DFT results

When an Al atom (bonded to 2 C, and to O of the surface) of intact adsorbed AlMe3 on dried amorphous SiO2 surface with strained, exposed Si and a free OH density of 1.4 nm⁻² (adsorbate coverage of 0.69 per nm²) is calculated with r²SCAN ΔSCF on r²SCAN+rVV10 geometries (remark: not checked against measurements; one small patch, and a learned potential made the glass; the surface is metastable, as it has a lower form; partly dissociated, with a bond stretched by over 18%; at best metastable, as a reacted form is lower), the aluminum 2p3/2 core-electron binding energy shift (ΔCEBE) from Al bonded to 3 C in an isolated Al(CH₃)₃ molecule is 0.91 eV, the initial-state part of the Al 2p3/2 shift (relative to Al bonded to 3 C in gaseous AlMe3) is 1.68 eV and the final-state (screening) part of the Al 2p3/2 shift (relative to Al bonded to 3 C in gaseous AlMe3) is -0.77 eV.
We ran RPBE ΔSCF on r²SCAN+rVV10 geometries on a surface Al atom (bonded to 6 Ni and 2 Al, and to Cl of the adsorbate; 0.2 Å above the adsorbate-free surface's top heavy atom; one of 2 alike) beside intact adsorbed AlCl3 on NiAl(110) (clean surface) (adsorbate coverage of 1.08 per nm²) (remark: its lab check passed, but had no case like this) and found that its ΔBE(Al 2p3/2) vs. the substrate peak is 0.44 eV.
When a surface Al atom (bonded to F and 3 O, and to Cl of the adsorbate; 3.5 Å below the adsorbate-free surface's top heavy atom) beside intact adsorbed TaCl5 on amorphous Al2O3 with a surface fluorine density of 7.2 nm⁻² (adsorbate coverage of 0.90 per nm²) is calculated with PBEsol ΔSCF on r²SCAN+rVV10 geometries (remark: its lab check passed, but had no case like this; one small patch, and a learned potential made the glass; the surface is metastable, as it has a lower form; a bond of the surface opens), the ΔBE(Al 2p3/2) vs. the substrate peak is 0.19 eV.
We ran PBEsol ΔSCF on r²SCAN+rVV10 geometries on an Al atom (bonded to 3 Cl, and to Si of the surface) of intact adsorbed AlCl3 on NiSi(010) (clean surface, Pnma indexing, b = shortest axis) (adsorbate coverage of 0.89 per nm²) (remark: not checked against measurements; the thin slab distorts; the surface is metastable, as it has a lower form) and found that its Al 2p3/2 BE shift from Al with 3 bonded Cl neighbors in AlCl3 vapor (WF of the adsorbate-free surface added) is -3.68 eV.
We ran r²SCAN ΔSCF on r²SCAN+rVV10 geometries on a surface Al atom (bonded to 3 N, and to N of the adsorbate; level with the adsorbate-free surface's top heavy atom; one of 2 alike) beside reacted SiMe2(NMe2)2 (split into C4H12NSi (on Al and N) and C2H6N (on Al)) on AlN(10-10) (clean surface) (adsorbate coverage of 1.08 per nm²) (remark: its lab check passed, but had no case like this; other products may be lower) and found that its ΔBE(Al 2p3/2) vs. the substrate peak is 0.11 eV, its Al 2p3/2 core-level shift excluding final-state screening, relative to the same line of the substrate is -0.01 eV and its final-state relaxation term in BE(Al 2p3/2) − BE(substrate Al 2p3/2) is 0.12 eV.
When a surface Al atom (bonded to 6 Ru and Al, and to F of the adsorbate; 0.2 Å above the adsorbate-free surface's top heavy atom; one of 2 alike) beside intact adsorbed MoF6 on RuAl(110) (clean surface) (adsorbate coverage of 1.00 per nm²) is calculated with r²SCAN ΔSCF on r²SCAN+rVV10 geometries (remark: its lab check passed, but had no case like this; partly dissociated, with a bond stretched by over 18%; at best metastable, as a reacted form is lower), the ΔBE(Al 2p3/2) vs. the substrate peak is 0.73 eV, the Al 2p3/2 core-level shift excluding final-state screening, relative to the same line of the substrate is 0.76 eV and the final-state relaxation term in BE(Al 2p3/2) − BE(substrate Al 2p3/2) is -0.03 eV.
We ran RPBE ΔSCF on r²SCAN+rVV10 geometries on an Al atom (bonded to 3 C, and to N of the surface) of intact adsorbed AlMe3 on clean cubic TaN(100) in a distorted geometry (adsorbate coverage of 0.65 per nm²) (remark: not checked against measurements; the thin slab distorts; the surface is metastable, as it has a lower form; the slab is probably too thin, so it may be 0.4 eV off) and found that its core-level Al 2p3/2 binding-energy shift (relative to Al bonded to 3 C in gaseous AlMe3, after adding the adsorbate-free surface's work function) is -2.26 eV.
We ran r²SCAN ΔSCF on r²SCAN+rVV10 geometries on an Al atom (in CH4AlO; bonded to O and C, and to 2 O of the surface) of the adsorbed product of the step O-AlMe2* + H2O → O-AlMe(OH)* + CH4 (earlier: AlMe3 monomer binds at O-H and loses Me as CH4) on a-InGaZnO4 with OH coverage of 6.9 nm⁻² (adsorbate coverage of 0.86 per nm²) (remark: not checked against measurements; one small patch, and a learned potential made the glass; the surface is metastable, as it has a lower form; the product may have lower forms) and found that its aluminum 2p3/2 core-electron binding energy shift (ΔCEBE) from Al bonded to 3 C in an isolated Al(CH₃)₃ molecule is -1.43 eV, its initial-state part of the Al 2p3/2 shift (relative to Al bonded to 3 C in gaseous AlMe3) is -0.50 eV and its final-state (screening) part of the Al 2p3/2 shift (relative to Al bonded to 3 C in gaseous AlMe3) is -0.93 eV.